Calculated properties

| crystal | space group | theory | electronic permittivity by r2SCAN | experiment |
|---|---|---|---|---|
| monoclinic Cu2SiS3 | - | DFT-r2SCAN | 7.93 | - |
| cesium gold antimonide (Cs3Au3Sb2) | R-3m | DFT-r2SCAN | 7.30 | - |
| Ba(BF4)2 | C2/m | DFT-r2SCAN | 2.01 | - |
| CsB3O5 | Cc | DFT-r2SCAN | 2.45 | - |
| CuZn2AlSe4 | I-42m | DFT-r2SCAN | 6.70 | - |
| sodium bismuth oxide (NaBiO2) | C2/c | DFT-r2SCAN | 4.66 | - |
| cesium calcium oxide (Cs2CaO2) | Ibam | DFT-r2SCAN | 3.41 | - |
| rhodium niobium oxide (RhNbO4) | I41md | DFT-r2SCAN | 8.65 | - |
| potassium selenide (K2Se3) | Cmc21 | DFT-r2SCAN | 5.39 | - |
| sodium lithium niobium oxide (NaLi2NbO4) | Pmn21 | DFT-r2SCAN | 2.87 | - |
| Ca3Al2Si3O12 | Ia-3d | DFT-r2SCAN | 3.05 | - |
| Ra(N3)2 | I422 | DFT-r2SCAN | 2.74 | - |
| calcium lead chloride (Ca2PbCl6) | R-3m | DFT-r2SCAN | 3.06 | - |
| matlockite-type BiOI | - | DFT-r2SCAN | 6.86 | - |
| rhombohedral ZnIn2S4 | - | DFT-r2SCAN | 6.82 | ZnIn2S4 (phase not stated): electronic permittivity = 6 (in the basal plane, 300 K, uniaxial (non-spinel) modification, infrared) |
| LiBO2 | Aem2 | DFT-r2SCAN | 2.55 | - |